First-principles data

formula & method & remark & segregation energy from the same defect in bulk IrAl (negative if bound) [eV] \\
\hline
diffusion of the pair of substitutional Cl and a vacancy on Al sites along the Σ5 (310)[001] symmetric tilt grain boundary in CsCl-type IrAl & RPBE & not checked against measurements & -2.03 \\